{"compound": "isolated neutral N–Y atom pair", "system": "lowest electronic state obtained, classical binary collision, repulsive part of the potential only, nitrogen on yttrium at rest, incident energy in the lab frame", "method": "scalar-relativistic r²SCAN", "remark": "not checked against measurements", "nuclear contribution to the stopping cross section at 116 eV [eV Å²]": 69.0, "nuclear contribution to the stopping cross section at 347 eV [eV Å²]": 125, "nuclear contribution to the stopping cross section at 1158 eV [eV Å²]": 197, "nuclear contribution to the stopping cross section at 3473 eV [eV Å²]": 259}
{"compound": "isolated neutral Mg–Cs atom pair", "system": "lowest electronic state obtained, classical binary collision, repulsive part of the potential only, magnesium on cesium at rest, incident energy in the lab frame", "method": "scalar-relativistic r²SCAN", "remark": "not checked against measurements", "nuclear contribution to the stopping cross section at 118 eV [eV Å²]": 135, "nuclear contribution to the stopping cross section at 355 eV [eV Å²]": 222, "nuclear contribution to the stopping cross section at 1183 eV [eV Å²]": 369, "nuclear contribution to the stopping cross section at 3549 eV [eV Å²]": 516}
{"compound": "isolated neutral Nb–La atom pair", "system": "lowest electronic state obtained, classical binary collision, repulsive part of the potential only, lanthanum on niobium at rest, incident energy in the lab frame", "method": "scalar-relativistic r²SCAN", "remark": "not checked against measurements", "nuclear contribution to the stopping cross section at 250 eV [eV Å²]": 641, "nuclear contribution to the stopping cross section at 749 eV [eV Å²]": 1250, "nuclear contribution to the stopping cross section at 2495 eV [eV Å²]": 2320, "nuclear contribution to the stopping cross section at 7485 eV [eV Å²]": 3760}
{"compound": "isolated neutral O–Pd atom pair", "system": "lowest electronic state obtained, classical binary collision, repulsive part of the potential only, palladium on oxygen at rest, incident energy in the lab frame", "method": "scalar-relativistic r²SCAN", "remark": "not checked against measurements", "nuclear contribution to the stopping cross section at 765 eV [eV Å²]": 455, "nuclear contribution to the stopping cross section at 2295 eV [eV Å²]": 830, "nuclear contribution to the stopping cross section at 7652 eV [eV Å²]": 1440, "nuclear contribution to the stopping cross section at 22955 eV [eV Å²]": 1970}